First-principles data

Calculations on a Sb<sub>Sn</sub> center in BeZnSn<sub>2</sub>As<sub>4</sub> (space group I-4) (site 2d at 0 0.5 0.75) with r²SCAN with HSE06 band edges yield a unpaired electrons (charge +1) of 0.00 and a unpaired electrons (charge 0) of 1.

Calculations on La on Ca's site in CaAlO(BO3) (space group Ccc2) with r²SCAN with HSE06 band edges (remark: further charges may be stable) yield a unpaired electrons (charge +1) of 0.00 and a unpaired electrons (charge 0) of 1.

Calculations on a Zr<sub>Sc</sub> center in Y<sub>3</sub>ScO<sub>6</sub> (space group R-3) (site 3b at 0 0 0.5) with r²SCAN with HSE06 band edges yield a unpaired electrons (charge +1) of 0.00, a unpaired electrons (charge 0) of 1, a unpaired electrons (charge -1) of 0.00, a unpaired electrons (charge -2) of 1 and a unpaired electrons (charge -3) of 0.00.

With r²SCAN with HSE06 band edges, we obtain for Mn on Cu's site in Cu2GaAlSe4 (space group I-42m) (remark: further charges may be stable) a unpaired electrons (charge +1) of 5.